Computed values

(100)-oriented molybdenum with 5.1 × 10¹⁴ chlorine atoms/cm² added to its bare surface, recoil ejection of Cl from the surface, kick along the outward normal to the Cl atom, which has 2 Cl-Mo bonds to the surface and is outermost, 0.79 nm² cell at 0 K | RPBE on r2SCAN geometries (remark: the same calculation in r2SCAN missed its lab check on differences between elements' cohesive energies) | frozen-atom removal energy (to take neutral Cl far away with every atom frozen): 4.17 eV
rearranged form of amorphous HfO2 with F, then modified (O replaced by 2 F: 3.3 per nm²), recoil ejection of HfF from the surface, kick along the outward normal to the group HfF as a whole, which has 1 Hf-O and 5 Hf-F bonds to the surface and whose Hf lies 2.21 Å below the highest atom, 1.19 nm² cell at 0 K | r2SCAN meta-GGA (remark: not checked against measurements; a learned potential made the glass) | frozen-atom removal energy (to take neutral HfF far away with every atom frozen): 21.73 eV
H-covered Si(110) (one H on each first-layer Si) after incorporating 3.2 HF units per nm² of surface, recoil ejection of H from the surface, kick along the outward normal to the H atom, which has 1 H-Si bond to the surface and lies 0.03 Å below the highest atom, 1.25 nm² cell at 0 K | r2SCAN meta-GGA (remark: this method missed its lab check on differences between elements' cohesive energies) | frozen-atom removal energy (to take neutral H far away with every atom frozen): 3.87 eV
(110)-oriented aluminum with 2.2 × 10¹⁴ oxygen atoms/cm² added to its bare surface, recoil ejection of AlO from the surface, kick along the outward normal to the group AlO as a whole with ligands that it shared with its neighbours, which has 6 Al-Al, 1 Al-O and 2 O-Al bonds to the surface and whose Al lies 1.29 Å below the highest atom, 0.90 nm² cell at 0 K | r2SCAN+rVV10 on r2SCAN geometries (remark: the same calculation in r2SCAN missed its lab check on differences between elements' cohesive energies) | frozen-atom removal energy (to take neutral AlO far away with every atom frozen): 7.58 eV